According to MACE-MPA-0 (machine-learned potential), monoclinic Cu3In2ScO6 in #12 has a formation energy per atom of -1.67 eV per atom.